Calculations on a Zr-on-In substitution next to a Mg-on-In substitution in bixbyite indium oxide (Ia-3) (charge +1, spin 1/2, on the In site with 6 O at a mean 2.18 Å and the In site with 6 O at a mean 2.19 Å, about C1 symmetry, nucleus: In with 5 O at 2.09 to 2.19 Å, 2.58 Å from the atom with the most spin) with DD-PBE0 on HSE06 geometries (remark: the isotropic part lacks core polarization) yield an isotropic part of the ¹¹⁵In hyperfine interaction of -211 MHz and a b(¹¹⁵In) (A∥ = a + 2b) of 1.67 MHz.